Compound	Space group	Case	Method	Remark	Result
Zr5Sb3As	P63/mcm, hexagonal	at the r2SCAN equilibrium geometry	LAK	-	specific Sharvin conductance, (0001) plane 0.491 ×10¹⁵ S/m²; specific Sharvin conductance, (10-10) plane 0.369 ×10¹⁵ S/m²; specific Sharvin conductance, (11-20) plane 0.372 ×10¹⁵ S/m²; specific Sharvin conductance, (10-11) plane 0.455 ×10¹⁵ S/m²
alpha-aluminum oxide	R-3c, rhombohedral	Mg_Al–F_O complex, lowest-energy configuration for each charge state	HSEsol	not checked against measurements	relaxation volume (charge state +1, electron reservoir at the VBM) 5.7 Å³; relaxation volume for q = +1, EF at the CBM 13.6 Å³
amorphous InGaZnO4	-	O atom (bonded to 1 Ga and 3 Zn; to 1 Ga and 2 Zn without the defect; 3.69 Å from the defect) at an O vacancy (charge +2; the missing O was bonded to 1 Ga and 2 Zn; nearest metals Zn at 2.6 Å, Zn at 2.8 Å, Zn at 2.9 Å, Ga at 2.9 Å and Ga at 3.5 Å)	r2SCAN meta-GGA	such values missed their lab check; a learned potential made the glass	electric quadrupole coupling constant C_Q of the O-17 nucleus 3.40 MHz; asymmetry ηQ of the quadrupole coupling tensor 0.80
free-standing HfO2 slab (parent phase: antipolar orthorhombic Pbca, orientation: (100), cation layers: 6)	-	orientation given for a 10.0 × 5.2 × 5.0 Å bulk cell, each surface carrying 1 adsorbed HF per 26 Å²	r2SCAN on r2SCAN+rVV10 geometries	not checked against measurements	E_surf (mean of both faces, relative to the crystal and free HF at 0 K) 0.60 J m-2; E_form from bulk monoclinic P21/c and free molecular HF at 0 K 208.0 meV per cation; energy of the parent bulk crystal relative to the bulk monoclinic (P21/c) phase 44.1 meV per cation; total-energy change on adsorption per HF added to the pristine slab (negative if stabilizing) -2.483 eV
AlMe3 adsorbed on GaAs(110), with one OH on each top Ga and one H on each top As	-	coverage 0.74 per nm², intact	rev-vdW-DF2//r2SCAN+rVV10	not checked against measurements; the surface is metastable, as it has a lower form; at best metastable, as a reacted form is lower in r2SCAN+rVV10	Ead with ½ E(Al2Me6) as the gas-phase reference -0.97 eV
gaseous RhClBr2⁺	-	quartet, cation of: dibromochlororhodium	ωB97X-D3(BJ)	a ground state's spin is unsure; the ion may have a lower form	zero-point vibrational energy 0.086 eV
O-atom loss on electron ionization of gaseous MoOBr3 (products: MoBr3⁺ + O + 2 e⁻)	-	-	B2GP-PLYP-D3(BJ)//ωB97X-D3(BJ)	not checked against measurements	0 K thermochemical threshold energy 14.89 eV
splitting of Ge(OH)3-OSiH3 (model cluster for the oxide of SiGe) at its Ge–O bond by HF together with H3O⁺ in aqueous medium	-	associative mechanism, 3 additional explicit waters, preformed etchant complex at 1 mol/L	LC-ωPBE-D3(BJ)/SMD//B3LYP-D4	this method missed its lab check	relative Gibbs energy of the pre-reactive complex (25 °C, separated reactants as zero) 29.3 kJ mol⁻¹; Gibbs free energy of the first transition state (Ge-F bond formation and H transfer) relative to the separated reactants at 25 °C 46.0 kJ mol⁻¹; relative Gibbs energy of intermediate 1 (adduct, 25 °C, separated reactants = 0) 36.6 kJ mol⁻¹; ΔG(IM2) relative to isolated reactants (adduct, T = 25 °C) 27.8 kJ mol⁻¹; Gibbs free energy of TS3 (Ge-O bond cleavage) relative to the separated reactants at 25 °C 33.7 kJ mol⁻¹; relative Gibbs energy of the post-reaction complex (25 °C, separated reactants as zero) 30.0 kJ mol⁻¹
beta-gallium(III) oxide	C2/m, monoclinic	O_i–H_i complex, lowest-energy configuration for each charge state	r2SCAN meta-GGA	the pair may not be bound; not checked against measurements	E(2+/+) - E_VBM 0.07 eV; pressure derivative of the (+2/+1) level position above the valence-band maximum -5 meV/GPa; pressure coefficient of the (+2/+1) transition level relative to the conduction band, as depth below the CBM 50 meV/GPa
amorphous SiO2 surface bearing 4.1 OH groups per nm²	-	reaction [C2H3O2]* + Zr(NMe2)4 → NMe2* + [C2H3O2]Zr(NMe2)3 (Zr(NMe2)4 = tetrakis(dimethylamido)zirconium) at a full inhibitor layer of acetic acid (bound by AcOH + OH* → C2H3O2* + H2O; 3.4 per nm²), at a gas pressure of 10 Pa, in a 1.45 nm² simulation cell	transition-state theory on HSE06-D3(BJ)//r2SCAN+rVV10	not checked against measurements; from a constrained structure, not a true saddle; one patch of a glass that a learned potential made; the slab has a lower form; with estimated vibrations	Arrhenius parameter Ea for the rate constant from the adsorbed state at 250 °C 0.45 eV; log10 of the surface reaction rate constant relative to the adsorbed state, k in s⁻¹, T = 250 °C 8.8; log10(k_−1/s⁻¹) for the reverse step at 250 °C 4.4; log10 of the reactive uptake coefficient at 250 °C -4.9
gas-phase dissociation AlMe2(PH3)⁻ → AlMe2⁻ + PH3	-	-	ωB97M-V//ωB97X-D3(BJ)	not checked against measurements	dissociation energy (T = 0 K) 0.06 eV
BiReO4	Cmcm	r2SCAN structure, axes a < c < b	HSE06 hybrid DFT	-	ρλ along the a axis at constant λ 13.7 ×10⁻¹⁶ Ω m²; ρ₀λ product along b (constant mean free path approximation) 1010 ×10⁻¹⁶ Ω m²; ρλ along the c axis at constant λ 19.1 ×10⁻¹⁶ Ω m²; ρλ product (constant mean free path, from the direction-averaged conductivity) 23.7 ×10⁻¹⁶ Ω m²